Computed values

hexagonal Re [P6₃/mmc], freestanding 1.9-nm-thick (101̄1)-oriented thin film, 18 atomic layers, both surfaces Re-terminated and cleaved 0.35 Å above the next layer, T = 300 K, transport along [12̄10] / PBEsol on rescaled r2SCAN geometries (remark: not checked against measurements) / ballistic conductance per width (Fermi level shifted by -0.2 eV): 24.7 G₀/nm / ballistic conductance per width (Fermi level shifted by -0.1 eV): 24.9 G₀/nm / ballistic conductance per width (Fermi level shifted by +0.1 eV): 24.3 G₀/nm / ballistic conductance per width (Fermi level shifted by +0.2 eV): 25.4 G₀/nm
alpha-As₂Te₃ [C2/m], point defect Auᵢ / hybrid DFT (HSE06) (remark: this charge state isn't settled) / distance from the Au atom to its nearest neighbour, As (charge +1): 2.58 Å / distance from the Au atom to its nearest neighbour, As (charge -1): 2.54 Å
OH–Si(111) with one OH on every atop site, band of the rock of CH3 bonded to Si (the 3rd highest in wavenumber of 3 such; one mode per cell) at the reacting site after the step O-H* + SiMe3(NMe2) → O-SiMe3* + HNMe2, simulation cell of 1.2 nm² / rev-vdW-DF2 (remark: not checked against measurements; an idealized termination; the product may have lower forms) / infrared intensity (per cell, field normal to the surface): 0.1 km/mol
reaction AlH(iPr-amd)* → Al(iPr-amd)* + H* on Al/Cu-terminated η2-CuAl(001) (axes b < c < a), iPr-amd: N,N'-diisopropylacetamidinate / harmonic transition-state theory on RPBE//rev-vdW-DF2 (remark: the barrier may be far too high, as the path may not begin at the reactant's lowest pose) / log10 of the forward rate constant in s⁻¹ (200 °C): 12.7 / log10 of the forward rate constant in s⁻¹ (300 °C): 13.1 / log10 of the forward rate constant in s⁻¹ (400 °C): 13.1 / log10 of the backward rate constant in s⁻¹ (300 °C, per site at unit coverages): 12.9
SiO2 on 4H-SiC(1-100), C on Si's site (charge -1; spin moment 1 μB; 2.3 Å into the 4H-SiC from the interface; nearest its centre are C at 0.0 Å, C at 1.6 Å and C at 1.6 Å) in a stack / PBEsol on HSE06 geometries (remark: atoms' shifts narrowly missed their lab check; one small model of the interface) / initial-state Si 2p binding-energy shift caused by the defect (one atom 3.0 Å from the defect's centre, the lower in value of 2 sorts there): -0.35 eV / initial-state Si 2p binding-energy shift caused by the defect (mean over 2 atoms 3.0 Å from the defect's centre, the higher in value of 2 sorts there): -0.28 eV / initial-state O 1s binding-energy shift caused by the defect (one atom 3.1 Å from the defect's centre): -0.46 eV / initial-state C 1s binding-energy shift caused by the defect (mean over 2 atoms 3.2 Å from the defect's centre): -0.42 eV / initial-state Si 2p binding-energy shift caused by the defect (one atom 3.2 Å from the defect's centre): -0.19 eV
wurtzite GaN [P6₃mc], Ca_Ga-Be_Ga, charge -1, spin 1/2, about C1 symmetry, nucleus: Ga with 4 N at 1.94 to 1.96 Å, 4.46 Å from the atom with the most spin / hybrid DFT (HSE06) (remark: the isotropic part lacks core polarization) / principal ⁶⁹Ga hyperfine value (smallest in size): 15.1 MHz / principal ⁶⁹Ga hyperfine value (middle in size): 15.2 MHz / principal ⁶⁹Ga hyperfine value (largest in size): 35.7 MHz
INT3, cleavage of Si-O by the F⁻ ion in water, cluster SiF₃-OSiH₃ (model of SiO₂), 2 further explicit waters, etchant at 1 mol/L, associative path; at this point: adduct / ωB97M-V/SMD//B3LYP-D4 / Si-O Wiberg bond order (bond to the leaving group): 0.32 / intrinsic atomic orbital charge on the central Si: 1.98 e / intrinsic atomic orbital charge on the leaving O: -0.83 e
surface reaction cyclo[CH(SiH₃)CHCHCHCH]* -> cyclo[CH(SiH₂)CHCHCHCH]* + H* on mixed Ni–Si-terminated NiSi(010) (cell setting with b < a < c) / rev-vdW-DF2 (remark: not checked against measurements) / reaction energy (each species adsorbed separately): -0.44 eV
otherwise clean GaSb(110) surface, reaction PH3(g) + CH3* → PH2* + CH4(g) (exchange with a surface group; the molecule's H atom bonds to the surface group's C atom, and the rest of the molecule stays on the surface) at a surface Ga atom, adjacent Sb-H group, surface supercell of 1.58 nm² / transition-state theory on HSE06-D3(BJ)//r2SCAN+rVV10 (remark: not checked against measurements) / log10 of the rate of crossing the barrier in s⁻¹ (from the gas at 1 Torr, per free site, 400 °C): -0.6 / log10 of the rate of crossing the barrier in s⁻¹ (from the gas at 1 Torr, per free site, 550 °C): -0.1 / log10 of the rate of crossing the barrier in s⁻¹ (from the gas at 1 Torr, per free site, 700 °C): 0.2 / log10 of the rate constant of crossing the barrier in s⁻¹ (from the adsorbed state, 400 °C): 2.6 / log10 of the rate constant of crossing the barrier in s⁻¹ (from the adsorbed state, 550 °C): 4.3 / log10 of the rate constant of crossing the barrier in s⁻¹ (from the adsorbed state, 700 °C): 5.4
hexagonal Ti₅Si₃ (titanium silicide) [P6₃/mcm], vacancy-mediated migration of Rh, Ti sublattice, paired with V_Ti, rich limits at the elemental references or the onset of spontaneous vacancy formation, other compounds not considered / optB86b-vdW on r2SCAN geometries (remark: the same calculation in r2SCAN missed its lab check; diffusion in real samples may be far faster) / activation energy of diffusion with equilibrium vacancies (Ti-rich): 5.27 eV / activation energy of diffusion with equilibrium vacancies (Si-rich): 4.03 eV
SiHCl₃* → SiHCl₂* + Cl* over RuSi(110) in the CsCl structure type, Ru/Si-terminated, carrying 2.1 TMM/nm², 0.97 nm² cell, tmm: trimethylenemethane / r2SCAN+rVV10//rev-vdW-DF2 (remark: not checked against measurements; it may split as it lands) / reaction energy (each species adsorbed separately): -1.30 eV
amorphous 3:2:1 indium-gallium-zinc oxide, Ga atom (bonded to 4 O; 2.37 Å from the defect) at an O vacancy holding two H (charge +2; as one H on metal and a hydroxyl; the missing O was bonded to 2 In and 1 Ga; nearest metals In at 2.0 Å, In at 2.1 Å, Ga at 2.8 Å, Ga at 3.0 Å and Ga at 3.4 Å) / LAK on r2SCAN geometries (remark: such values missed their lab check; a learned potential made the glass) / quadrupole coupling C_Q of ⁷¹Ga: -22.3 MHz
Mn interstitial inside the layer of free-standing monolayer 2H-MoTe₂ / r2SCAN+rVV10 with spin–orbit coupling (remark: such values missed their lab check) / transition level above valence band (-1/-2): 1.74 eV / transition level below conduction band (-1/-2): -0.71 eV / transition level relative to the vacuum level (-1/-2): -3.20 eV
a-HfO₂/a-SiO₂ between TiN(001) electrodes with 1.7 extra O atoms per nm², Ti atom (bonded to 5 N at 2.05 to 2.25 Å and 1 Si at 2.87 Å; 1.9 Å from the defect's centre; in the electrode's outer plane against the amorphous SiO2) at an O vacancy (2.0 Å into the amorphous SiO2 from the electrode's outer plane) in a stack / LAK ΔSCF on r2SCAN geometries (remark: atoms' shifts narrowly missed their lab check; one small model of the interface; the stack has a lower, rebuilt form) / core-level Ti 2p3/2 binding energy (from the Fermi level, calibrated to one measured line): 455.52 eV / core-level Ti 2p binding-energy shift (relative to the mean line inside the electrode without the defect): 0.52 eV
isolated slab with 6 metal-atom layers built from bulk ferroelectric Pca21 HfO₂ in the (001) orientation, polar axis: c, substitution: O → 2 F, substitutions per face per cell: 1, cell area: 26 Å², face labels: by as-cut polarization / r2SCAN on r2SCAN+rVV10 geometries (remark: not checked against measurements; the film left that phase as it relaxed, and what it became depends on the search) / excess energy per surface area (mean of both faces, relative to the crystal and free HF and H2O at 0 K): -0.180 J/m² / energy relative to the bulk monoclinic (P21/c) phase and free HF and H2O at 0 K: 12.6 meV per cation / vacuum level at the polarization's positive face minus that at its negative face: 0.00 eV
m-ZrO₂, Hᵢ-Nb_Zr, charge +1, C1 symmetry, local vibrational mode: the highest of 2, mainly a stretch of O-H / DFT (r2SCAN) (remark: the neighbours' giving way would lower it by roughly 1%) / anharmonic fundamental wavenumber (along this mode alone): 3270 cm-1 / anharmonic first-overtone wavenumber: 6315 cm-1 / anharmonic fundamental wavenumber (with D in place of H): 2422 cm-1 / anharmonic H/D wavenumber ratio: 1.351 / anharmonic change of the wavenumber (from the harmonic one): -6.0 %
Th substituting for Ir at the Σ9 (221)[1-10] symmetric tilt grain boundary in fcc Ir, one Th atom per 0.45 nm² of boundary, pulled along its normal at 0 K with the lateral lattice held, 76-site bicrystal 5.4 Å across at its narrowest with boundaries 13 Å apart / DFT (PBEsol) (remark: not checked against measurements; a rearranged structure's, as it gave way in part first, so it may depend much on the loading steps; usually a few % past an instability) / ideal tensile strength (the highest normal stress): 23.7 GPa
gas-phase reaction TiCl₄(pyridine) + e⁻ → TiCl₃(pyridine)⁺ + Cl⁻ + e⁻, py: pyridine / ωB97M-V//ωB97X-D3(BJ) (remark: not checked against measurements) / thermochemical threshold energy at 0 K: 6.36 eV
trigonal intermetallic Ni₂Al₃ [P3̄m1], vacancy-mediated migration of Zr, substitutional on the Al site, paired with V_Al / DFT (r2SCAN) / Bader charge of Zr (at the transition state): 1.47 e / magnetic moment of Zr (at the transition state): 0 μB / relaxation volume (at the transition state): 7.1 Å³ / shortest Zr-Ni distance (at the transition state): 2.46 Å / shortest Zr-Al distance (at the transition state): 2.85 Å
bixbyite In₂O₃ [Ia3̄], point defect Br_O, charge +2, spin 1/2, about C1 symmetry, nucleus: In with 6 O at 2.13 to 2.28 Å, 2.28 Å from the atom with the most spin / r2SCAN on HSE06 geometries (remark: the isotropic part lacks core polarization) / isotropic ¹¹⁵In hyperfine coupling a: -56.6 MHz / axial ¹¹⁵In hyperfine coupling b (A∥ = a + 2b): -1.91 MHz
amorphous In-Ga oxide (In:Ga = 1:2), O atom (bonded to 3 Ga at 1.85 to 1.96 Å) (the lower in coupling of 2 such), defect-free, quenched sample 4 / LAK on r2SCAN geometries (remark: such values missed their lab check; a learned potential made the glass) / quadrupole coupling C_Q of ¹⁷O: 5.03 MHz
amorphous Ga-Zn oxide (Ga:Zn = 2:1), O atom (bonded to 3 Ga; 3.58 Å from the defect) at interstitial H (charge -1; as a hydroxyl; nearest metals Ga at 2.4 Å, Zn at 2.5 Å, Zn at 2.7 Å, Ga at 3.2 Å and Ga at 3.2 Å) / LAK on r2SCAN geometries (remark: such values missed their lab check; a learned potential made the glass; metals trap two of the electrons) / quadrupole coupling C_Q of ¹⁷O: 5.66 MHz
amorphous Si₅₂N₅₆H₁₆ (a model of Si-rich SiN:H at 13 at.% H concentration), reaction Si-Si + NH3 → Si-NH2 + H-Si of one molecule with one Si-Si bond, at one 2.37 Å bond picked as typical, with the attacked Si bonded to 2 N and 2 Si, and the leaving Si to 1 H, 2 N and 1 Si at angles of 100°, 114° and 119° to the bond / r2SCAN+rVV10 (remark: barely checked against measurements; the glass is a bond-switching model; other bonds change too; probably about 0.2 eV too low, to judge by coupled cluster on molecules; the highest of 2 saddles; a higher saddle may lie on the way) / transition-state energy (relative to the free gas and the empty glass): 2.80 eV / activation barrier (from the molecule's lowest state beside the bond): 3.40 eV
La+W co-substituted ZrO₂ with the tetragonal P42/nmc structure (cation-site fractions: 6.25% La, 3.12% W), zero stress, one Zr₂₉La₂WO₆₄ special quasirandom structure (SQS) / HSE06 on r2SCAN+rVV10 geometries (remark: not checked against measurements) / calculated band gap (counting any defect levels): 4.5 eV
amorphous Ga-Zn mixed oxide with a molar Ga-to-Zn ratio of 1:2, O atom (bonded to 1 Ga and 2 Zn; 3.36 Å from the defect) at an O vacancy holding one H (charge -1; as H on metal; the missing O was bonded to 2 Ga and 1 Zn; nearest metals Zn at 1.8 Å, Ga at 1.9 Å, Ga at 2.1 Å, Zn at 2.7 Å and Ga at 3.4 Å) / DFT (r2SCAN) (remark: such values missed their lab check; a learned potential made the glass; metals trap two of the electrons, and in HSE06 such forms are almost never as stable as charge +1) / quadrupole coupling C_Q of ¹⁷O: 5.36 MHz / field-gradient asymmetry η: 0.38
gaseous Al(SiH3)Cl, name: chloro(silyl)aluminium / binary-encounter-Bethe (BEB) theory on G0W0 levels//ωB97X-D3(BJ) (remark: not checked against measurements) / total electron-impact ionization cross section at 8 eV: 0.0102 Å² / total electron-impact ionization cross section at 10 eV: 0.399 Å² / total electron-impact ionization cross section at 12 eV: 0.931 Å² / total electron-impact ionization cross section at 15 eV: 2.91 Å² / total electron-impact ionization cross section at 20 eV: 6.09 Å² / total electron-impact ionization cross section at 30 eV: 9.79 Å²
(0001)-oriented wurtzite Al₀.₆₇Sc₀.₃₃N between short-circuited titanium-terminated TiN(111) electrodes, 8 cation planes, ordered alloy, zigzag minority-cation chains, rock-salt TiN matched to film, abrupt, single domain, Ta-for-metal swap in the first electrode plane at the top interface, polarized away from the top interface / PBEsol on r2SCAN+rVV10 geometries (remark: not checked against measurements; the electrode is strained by up to 5.6%; an electrode reconstructed) / shift of the top interface's electron barrier from the unmodified interface's: -0.04 eV
(0001)-oriented wurtzite Ga₀.₆₇Sc₀.₃₃N between short-circuited titanium-terminated TiC(111) electrodes, monodomain film with 8 cation planes, chemically ordered with the minority cation in zigzag chains, lattice mismatch taken up by straining the rocksalt TiC / PBEsol on r2SCAN+rVV10 geometries (remark: the same calculation in r2SCAN+rVV10 missed its lab check; the electrode is strained by up to 6.3%; an interface reacted; rough, as the potential in the film isn't linear; includes any change in the interface's bonding) / change in the electron barrier on polarization switching (pointing away from the electrode minus toward it): 0.44 eV
unpassivated (110) face of rutile-structured GeO₂, ordered monolayer of the thiol C8H18S (R-SH → RS* + H*, R = octyl, H* on a surface anion), 2.8 × 10¹⁴ molecules/cm², 1 per cell / rev-vdW-DF2 (remark: sensitive to the slab's thickness) / number of gauche bonds in the tails: 0 per cell / mean number of bonds to the surface: 1 per molecule / bond length from the molecule's S to the surface's Ge: 2.31 Å
aluminum–Cl bond-breaking step Al(CH₃CH(CH₂)CH₃)Cl* → Al(CH₃CH(CH₂)CH₃)* + Cl* on the Al-terminated D023 ZrAl₃(110) slab / rev-vdW-DF2 / Al-Cl distance in the transition state (breaking bond): 3.19 Å / magnitude of the transition state's imaginary frequency (rigid slab): 42 cm-1 / net Bader charge on the adsorbate in the transition state: -0.82 e / zero-point correction to the forward barrier: 0.00 eV
Si₂H₆* + Cl* → SiH₃SiH₂* + HCl* on NiSi₂(111) (Si termination, precovered with 8.7 Cl per nm²), A = 1.15 nm² / rev-vdW-DF2 (remark: this method missed its lab check on clean surfaces' barriers; the surface itself rearranges; the layer rearranges into a higher form than its reference, and a lower one may exist; the barrier may be too high, as the path starts above the reactants' lowest state; a lower path, on which other bonds change too, may exist) / activation barrier from the separately adsorbed reactants: 2.61 eV / reverse activation barrier from the separately adsorbed products: 1.99 eV
complex of WO₂(C₂H₅)Cl with Al(C₂H₅)₂Cl formed when WO₂Cl₂ and Al(C₂H₅)₃ exchange ligands in the gas phase, spin singlet / ωB97X-D3(BJ) / entropy at 298 K and 1 bar relative to the separated reactants: -197.3 J/(mol K) / O-Al distance (additional bond between the two reactants): 1.87 Å / O-Al Mayer bond order (additional bond between the two reactants): 0.64 / total Hirshfeld charge on the first reactant's atoms: -0.08 e